Calculated properties

InGeCrF6 (P3), -0.75% uniaxial strain along [11-20]
functional: TPSSh
magnetic moment: 0.33 μB/atom